First-principles data

Calculations on Ca4Si2SeS7 [#6] with PBEsol yield a volume of 22.4 Å³/atom.
With r²SCAN, we obtain for CsGeF3 [#11] a volume of 22.8 Å³/atom.